DFT results

compound  case  theory  remark  result
bare bixbyite In2O3(111)  surface In atom (bonded to 4 O, and to Cl of the adsorbate; 0.9 Å below the adsorbate-free surface's top heavy atom; one of 2 alike) beside the adsorbed product of the step MoO2Cl2 → MoO2Cl* + Cl*, coverage 0.56 per nm²  r²SCAN ΔSCF on r²SCAN+rVV10 geometries  its lab check passed, but had no case like this; its calibration, in a metal, may not carry over; the product may have lower forms  core-level In 3d5/2 binding energy (from the vacuum level of the adsorbate-free surface, calibrated to one measured line) 449.86 eV
amorphous SiO₂ with 4.1 OH groups/nm²  In atom (in CH3In; bonded to C, and to 2 O of the surface) of the adsorbed product of the step O-H* + O-InMe2* → (O)2InMe* + CH4 (earlier: InMe3 binds at O-H and loses Me as CH4), adsorption density 0.69 nm⁻²  HSE06 ΔSCF on r²SCAN+rVV10 geometries  its lab check passed, but had no case like this; one small patch, and a learned potential made the glass; the surface is metastable, as it has a lower form; its calibration, in a metal, may not carry over; the product may have lower forms  core-level In 3d5/2 binding energy (from the vacuum level of the adsorbate-free surface, calibrated to one measured line) 451.85 eV
pristine InP (110) facet  surface In atom (bonded to 3 P, and to N of the adsorbate; 0.1 Å below the adsorbate-free surface's top heavy atom) beside the adsorbed product of the step SiMe3(NMe2) → SiMe3* + NMe2*, adsorption density 0.68 nm⁻²  PBEsol ΔSCF on r²SCAN+rVV10 geometries  its lab check passed, but had no case like this; its calibration, in a metal, may not carry over; the product may have lower forms  core-level In 3d5/2 binding energy (from the vacuum level of the adsorbate-free surface, calibrated to one measured line) 448.74 eV
Ru(0001) (clean surface)  In atom (in C2H6In; bonded to 2 C, and to 3 Ru of the surface) of the adsorbed product of the step InMe3 → InMe2* + Me*, adsorption density 0.99 nm⁻²  RPBE ΔSCF on r²SCAN+rVV10 geometries  its lab check passed, but had no case like this; its calibration, in a metal, may not carry over; the product may have lower forms  core-level In 3d5/2 binding energy (from the Fermi level, calibrated to one measured line) 443.46 eV
amorphous InGaZnO4 with 6.9 OH per nm²  surface In atom (bonded to 4 O, and to Cl of the adsorbate; 1.3 Å below the adsorbate-free surface's top heavy atom) beside reacted HCl (split into Cl (on In) and H (on O)), coverage 0.86 per nm²  PBEsol ΔSCF on r²SCAN+rVV10 geometries  its lab check passed, but had no case like this; one small patch, and a learned potential made the glass; the surface is metastable, as it has a lower form; its calibration, in a metal, may not carry over; other products may be lower  core-level In 3d5/2 binding energy (from the vacuum level of the adsorbate-free surface, calibrated to one measured line) 449.49 eV
Si₃N₄ (amorphous, 4.3 NH₂ + 4.3 NH per nm²)  In atom (in C2H6In; bonded to 2 C, and to 2 N of the surface) of reacted InMe3 (split into C2H6In (on N) and CH3 (on Si)), adsorption density 0.86 nm⁻²  HSE06 ΔSCF on r²SCAN+rVV10 geometries  its lab check passed, but had no case like this; one small patch, and a learned potential made the glass; the surface is metastable, as it has a lower form; its calibration, in a metal, may not carry over; other products may be lower  core-level In 3d5/2 binding energy (from the vacuum level of the adsorbate-free surface, calibrated to one measured line) 449.07 eV
Rh(111) (clean surface)  In atom (in CH3In; bonded to C, and to 3 Rh of the surface) of reacted InMe3 (split into CH3In (on Rh) and 2 × CH3 (on Rh)), adsorption density 1.01 nm⁻²  PBEsol ΔSCF on r²SCAN+rVV10 geometries  its lab check passed, but had no case like this; its calibration, in a metal, may not carry over; other products may be lower  core-level In 3d5/2 binding energy (from the Fermi level, calibrated to one measured line) 443.73 eV
Si(111), with one Cl on each top Si atom  In atom (in C2H6In; bonded to 2 C, and to Cl of the surface) of reacted InMe3 (split into C2H6ClIn (with Cl from the slab, with no bond to the surface) and CH3 (on Si)), coverage 0.87 per nm²  HSE06 ΔSCF on r²SCAN+rVV10 geometries  its lab check passed, but had no case like this; its calibration, in a metal, may not carry over; other products may be lower  core-level In 3d5/2 binding energy (from the vacuum level of the adsorbate-free surface, calibrated to one measured line) 450.23 eV
gaseous indium trichloride (InCl3)  In atom (bonded to 3 Cl), gas phase, single molecule  PBEsol ΔSCF on r²SCAN+rVV10 geometries  its lab check passed, but lacked some of these elements; its calibration, in a metal, may not carry over  core-level In 3d5/2 binding energy (from the vacuum level, calibrated to one measured line) 453.15 eV
amorphous Al2O3 with 7.2 OH per nm²  In atom (bonded to 3 Cl, and to 3 O of the surface) of intact adsorbed InCl3, coverage 0.90 per nm²  HSE06 ΔSCF on r²SCAN+rVV10 geometries  its lab check passed, but had no case like this; one small patch, and a learned potential made the glass; the surface is metastable, as it has a lower form; its calibration, in a metal, may not carry over; a bond of the surface opens  core-level In 3d5/2 binding energy (from the vacuum level of the adsorbate-free surface, calibrated to one measured line) 450.50 eV
gaseous (bis(trimethylsilyl)amido)diethylindium (InEt2(hmds))  In atom (bonded to N and 2 C), isolated molecule  RPBE ΔSCF on r²SCAN+rVV10 geometries  its lab check passed, but lacked some of these elements; its calibration, in a metal, may not carry over  core-level In 3d5/2 binding energy (from the vacuum level, calibrated to one measured line) 450.14 eV
Mo(110), with half a layer of O in threefold hollows (2×1)  In atom (bonded to 3 C, and to O of the surface) of intact adsorbed InMe3, coverage 0.89 per nm²  RPBE ΔSCF on r²SCAN+rVV10 geometries  its lab check passed, but had no case like this; its calibration, in a metal, may not carry over; at best metastable, as a reacted form is lower  core-level In 3d5/2 binding energy (from the Fermi level, calibrated to one measured line) 443.59 eV
bare monoclinic HfO2(-111)  In atom (bonded to 3 C, and to O of the surface) of intact adsorbed InMe3, coverage 0.76 per nm²  r²SCAN ΔSCF on r²SCAN+rVV10 geometries  its lab check passed, but had no case like this; its calibration, in a metal, may not carry over  core-level In 3d5/2 binding energy (from the vacuum level of the adsorbate-free surface, calibrated to one measured line) 449.10 eV
gaseous trimethylindium (InMe3)  In atom (bonded to 3 C), gas phase, single molecule  r²SCAN ΔSCF on r²SCAN+rVV10 geometries  its lab check passed, but lacked some of these elements; its calibration, in a metal, may not carry over  core-level In 3d5/2 binding energy (from the vacuum level, calibrated to one measured line) 450.49 eV
gaseous indium tribromide (InBr3)  In atom (bonded to 3 Br), gas phase, single molecule  PBEsol ΔSCF on r²SCAN+rVV10 geometries  its lab check passed, but lacked some of these elements; its calibration, in a metal, may not carry over  core-level In 3d5/2 binding energy (from the vacuum level, calibrated to one measured line) 452.78 eV
pristine InAs (110) facet  surface In atom (bonded to 3 As; 0.7 Å below the surface's top heavy atom; one of 6 alike)  r²SCAN ΔSCF on r²SCAN+rVV10 geometries  its calibration, in a metal, may not carry over  core-level In 3d5/2 binding energy (from the vacuum level, calibrated to one measured line) 449.32 eV
bare NiSi(010), in the setting Pnma, whose b is the shortest axis  In atom (bonded to Ni of the surface) of reacted InCl3 (split into In (on Ni) and 3 × Cl (on Si)), coverage 0.89 per nm²  PBEsol ΔSCF on r²SCAN+rVV10 geometries  its lab check passed, but had no case like this; the thin slab distorts; the surface is metastable, as it has a lower form; its calibration, in a metal, may not carry over; other products may be lower  core-level In 3d5/2 binding energy (from the Fermi level, calibrated to one measured line) 444.33 eV
Si0.5Ge0.5(100), with OH on each dimer's Si and H on its Ge, on alternate sides of the row  In atom (in C2H6In; bonded to 2 C, and to O and Ge of the surface) of reacted InMe3 (split into C2H6In (on Ge and O) and CH3 (on Si)), coverage 0.82 per nm²  HSE06 ΔSCF on r²SCAN+rVV10 geometries  its lab check passed, but had no case like this; one random arrangement of the alloy; its calibration, in a metal, may not carry over; other products may be lower  core-level In 3d5/2 binding energy (from the vacuum level of the adsorbate-free surface, calibrated to one measured line) 448.85 eV
gaseous (cyclopentadienyl)indium (InCp)  In atom (bonded to 5 C), gas phase, single molecule  PBEsol ΔSCF on r²SCAN+rVV10 geometries  its lab check passed, but lacked some of these elements; its calibration, in a metal, may not carry over  core-level In 3d5/2 binding energy (from the vacuum level, calibrated to one measured line) 450.65 eV
Ir(111) with one fcc-bound O atom per four top-layer Ir atoms (2×2 periodicity)  In atom (bonded to 3 C, and to 3 Ir of the surface) of intact adsorbed InMe3, adsorption density 0.98 nm⁻²  PBEsol ΔSCF on r²SCAN+rVV10 geometries  its lab check passed, but had no case like this; its calibration, in a metal, may not carry over; at best metastable, as a reacted form is lower  core-level In 3d5/2 binding energy (from the Fermi level, calibrated to one measured line) 442.59 eV